Calculated properties

At the vdW-DF-cx level, MgCuSb [P63/mmc] (remark: without LO-TO splitting) shows a highest Γ-point phonon frequency of 255 cm^-1. At the DFT-PBEsol level, Rh3IrAl4 [P4/mmm] (remark: without LO-TO splitting) shows a highest Γ-point phonon frequency of 420 cm^-1. At the DFT (r2SCAN) level, PbHgSe2 [I-42d] (remark: without LO-TO splitting) shows a highest Γ-point phonon frequency of 161 cm^-1. At the SevenNet-0 (machine-learned potential) level, AlB3N3P [Amm2] (remark: without LO-TO splitting) shows a highest Γ-point phonon frequency of 1047 cm^-1.